{"formula": "rhombohedral Al₂PAs", "sg": "R3m", "case": "neutral arsenic interstitial, 28-atom cell", "xc": "mBJ", "largest atomic spin magnetic moment [μB]": 0.225}
{"formula": "Sn2SSe2Te", "sg": "Pm", "xc": "r2SCAN+D3(BJ)", "a [Å]": 6.351, "unit cell dimension b [Å]": 3.875, "c lattice constant [Å]": 6.652, "mass density [g/cm³]": 5.631, "mean nearest-neighbour distance [Å]": 2.685, "conventional unit-cell parameter β [deg]": 90.27}
{"formula": "monoclinic gallium aluminum arsenide (GaAlAs₂)", "sg": "Cm", "xc": "DFT (PBEsol)", "a [Å]": 26.36, "unit cell dimension b [Å]": 4.027, "c lattice constant [Å]": 6.959}
{"formula": "Ga2AlInO6", "sg": "R3", "case": "neutral Al vacancy, 40-atom cell, from the pure elements", "xc": "LAK", "remark": "doubtful: it includes the strain energy of another functional's geometry", "defect formation energy [eV]": 13.39}